Simulation summary

ScGaSi₂ [P3̄m1] was studied in SevenNet-l3i5 (machine-learned potential), where its elastic constant C44 equals 17.20 GPa, its Poisson's ratio (Hill average) equals 0.434, its longitudinal speed of sound in a polycrystal equals 5.042 km/s, its transverse speed of sound in a polycrystal equals 1.724 km/s and its elastic Debye temperature equals 221.0 K.